{"formula": "Al2 Mg1 O4", "sg": "P2₁3, #198", "xc": "HSE", "theoretical direct gap E_g^dir [eV]": 6.76}
{"formula": "La4 Pb6 S22 Sr2 V5", "sg": "P1̄, #2", "case": "orbitals: La Pb S Sr V", "xc": "r²SCAN+rVV10", "exfoliation energy [meV/Å^2]": 33.8, "La s contribution to the monolayer valence band maximum [%]": 0.00, "La d-projected weight of the highest occupied states in a free-standing layer [%]": 2, "share of La f at the top of a free layer's filled states [%]": 0.00, "Pb s contribution to the monolayer valence band maximum [%]": 17, "relative Pb-p weight at the valence band edge of the isolated layer [%]": 6}
{"formula": "Y5AgBi3", "sg": "P63/mcm", "xc": "r²SCAN", "maximum magnetic moment on an individual atom [Bohr magnetons]": 0.33, "μ_0M_s [T]": 0.09, "magnitude of the spin polarization at the Fermi level [%]": 6, "E(lowest non-FM order) − E(FM) [meV per magnetic atom]": 5}
{"formula": "Mg1 Mo1 N4 Zr2", "sg": "I4̄m2, #119", "xc": "GGA-PBEsol", "density ρ [g/cm3]": 6.88, "E_hull (compound itself excluded from the hull) [meV atom⁻¹]": 143, "total DOS at the Fermi energy [per eV per atom]": 0.29}
{"formula": "Mo1 Nb3 S8 Tm1(001)", "sg": "Cmcm, #63", "xc": "RPBE", "RPBE ΔE_ads(*O) [eV]": 0.07, "RPBE-calculated adsorption energy E_ads for CO [eV]": -0.68, "E_ads(O) − E_ads(CO) (RPBE) [eV]": 0.75}
{"formula": "hcp Cd", "sg": "P63/mmc", "case": "(0001) surface", "measured": "Cd (phase not stated): mean surface energy = 0.67 J/m² (573 K)", "xc": "r²SCAN+rVV10", "surface formation energy [J/m^2]": 0.51}
{"formula": "C2 Hf6 N5(0001)", "sg": "P3̄m1, #164", "xc": "r²SCAN", "E_vac − E_F [eV]": 7.33}
{"formula": "Cs2 O7 W2(001)", "sg": "P1̄, #2", "xc": "r²SCAN", "ionisation energy [eV]": 6.72}